[r²SCAN+rVV10] L12 Pd3Au: bulk modulus B = 189 GPa
[DFT-PBE] Ga4AlN5 (space group Imm2): atomic volume = 11.5 Å^3/atom